formula  case  theory  remark  quadrupole coupling C_Q of ¹⁷O [MHz]
amorphous InGaZnO4 (cooled at 270 K/ps)  O atom (bonded to 2 In and 1 Ga; to 3 In and 1 Ga without the defect; 2.30 Å from the defect) at an O vacancy (charge +2; the missing O was bonded to 2 In, 1 Ga and 1 Zn; nearest metals In at 2.3 Å, Zn at 2.5 Å, In at 3.0 Å, Ga at 3.3 Å and Ga at 3.4 Å)  HSE06 on r2SCAN geometries  such values missed their lab check; a learned potential made the glass; includes a lasting rearrangement of the glass  -4.50